Simulation summary

* monoclinic Cs₄As₂O₇ [C2]: r²SCAN distance to the next valence band 0.01 eV
* monoclinic Mg-Pd-Sn compound Mg₄Pd₂Sn₃ [C2/m]: r²SCAN permittivity at 633 nm (ε1) -6.9, permittivity at 633 nm (ε2) 18